zinc-blende BePo in No. 216 by r2SCAN+rVV10 => mass density 7.22 g/cc, energy relative to the most stable decomposition products -111 meV/atom, cohesive energy per atom 3.28 eV/atom [measured: density = 7.3 g/cm³ (sphalerite)]